{"compound": "Sr3P4", "space_group": "Fdd2", "system": "(010)-oriented surface, 12.9 Å film", "method": "GLLB-SC", "calculated E_gap [eV]": 1.98}